Simulation summary

crystal  case  functional  Ge-Cl distance (forming bond) [Å]  Ge-Cl Mayer bond order (forming bond)
MoO$_{2}$Cl$_{2}$ + GeH$_{4}$ → MoH(O)$_{2}$Cl + GeH$_{3}$Cl ligand-exchange transition state in the gas phase  singlet path  ωB97X-D3(BJ)  2.49  0.48